At the r2SCAN with the coupling to phonons level, Be3Rh (P-3m1) shows a r2SCAN Sommerfeld coefficient of 3.46 mJ/(mol K²).